{"formula": "Mg6ZrBi", "sg": "Amm2, No. 38", "xc": "r²SCAN", "permittivity at 633 nm (ε1)": -7.0, "permittivity at 633 nm (ε2)": 30}
{"formula": "SrPdPtGe2", "sg": "P4/nmm, No. 129", "xc": "r²SCAN", "permittivity at 633 nm (ε1)": -13, "permittivity at 633 nm (ε2)": 13}